| Formula | Functional | B-Br distance to the leaving ligand in the reactant [Å] | Total Wiberg-Mayer bond order to the leaving ligand | Relaxed force constant of the bond that breaks [N/m] | Bader charge on the leaving ligand in the reactant [e] | Electronic dissociation energy to unrelaxed fragments [kJ/mol] |
|---|---|---|---|---|---|---|
| the gas-phase reaction BCl2Br → BCl2 + Br | PBE0-D3(BJ) | 1.898 | 1.22 | 291 | -0.56 | 431 |